Calculated properties

Task: estimate the rev-vdW-DF2 result for the reaction CH3OH* → CH3O* + H* on Ir(111) precovered with 9.7 O per nm² (1.03 nm² cell) (remark: this method missed its lab check on clean surfaces' barriers; the barrier may be too high, as the path starts above the reactants' lowest state; the layer rearranges into a higher form than its reference, and a lower one may exist; the search may have missed a lower arrangement of the layer).
Answer: E_TS − E(gas-phase reactant) 0.73 eV and change in transition-state energy from the clean surface, with both energies relative to the gas 0.73 eV

Task: estimate the hybrid DFT (HSE06) result for Al on the Si site (AlSi) in zircon-type ZrSiO4 (charge +1, spin 1, about C2 symmetry, nucleus: O with 1 Al at 1.79 Å and 2 Zr at 2.23 to 2.38 Å, with the most spin, mean of 2 alike) (remark: a lower, rearranged state exists).
Answer: smallest-magnitude principal value of the ¹⁷O hyperfine tensor 37.5 MHz, oxygen-17 hyperfine interaction tensor eigenvalue with the middle absolute value 39.7 MHz, ¹⁷O HFC principal value A_ii (greatest in magnitude) -148 MHz and core contribution to the ¹⁷O Fermi contact term 53.2 MHz

Q: What does r2SCAN on r2SCAN+rVV10 geometries give for 2H-stacked MoS2 (P63/mmc) in which antimony substitutes for 1% of the sulfur atoms (impurity density 3.7×10²⁰ cm⁻³) (layered bulk, neutral dopants in a periodic supercell, undoped r2SCAN+rVV10 lattice parameters, without SOC) (remark: not checked against measurements)?
A: The valence band maximum relative to the Fermi level is 0.221 eV and the depth of the Fermi level below the CBM is 1.214 eV.

Q: What does optB88-vdW//rev-vdW-DF2 give for the reaction Ru(CH3)Cp(CO)2* + O* → Ru(cyclo[CCHCHCHCH])(CH3)(CO)2* + OH* on Ru(0001) precovered with 10.1 O per nm² (1.59 nm² cell) (remark: the same calculation in rev-vdW-DF2 missed its lab check on clean surfaces' barriers; the clean surface's cell may differ in width; it binds differently on the clean surface)?
A: The change in transition-state energy from the clean surface, with both energies relative to the gas is 2.17 eV.